Within DFT (PBEsol), hexagonal HfAgZn (#187) is found to have a formation energy of -0.14 eV per atom.

Within PET-OMat-S (machine-learned potential), a neutral Y interstitial (Y(i)) in tetragonal CaY3Ag4 (#123) (32-site supercell, all Δμ = 0 relative to the elemental phases) is found to have a formation energy of 3.05 eV.